Calculated properties

| crystal | space group | system | theory | calculated max. energy gap near E_F [eV] | calculated HOMO-LUMO gap [eV] |
|---|---|---|---|---|---|
| Na2TaNbO6 | R3 | nitrogen on the oxygen site (N_O) (site 1 of 2), site fraction 1/18 | WC | 1.474 | 0.000 |
| Ag4ClI3 | P3m1 | - | HSE06@PBE | 2.043 | 2.043 |
| ScInN2 | C2/m | oxygen on the nitrogen site (O_N) (next to 2 In and 4 Sc), site fraction 1/16 | vdW-DF-cx | 1.544 | 0.000 |
| TiNiSi | F-43m | Pt substituting for Ni, 1 in 8 | HSEsol | 0.845 | 0.845 |